DFT results

* Mg transport along the Σ7 symmetric tilt grain boundary of fcc Al (boundary plane (321), tilt axis [-111]): DFT (PBEsol) (remark: the same calculation in r2SCAN missed its lab check) E_segr vs the solute in its ground-state site in bulk Al (<0 = bound) -0.32 eV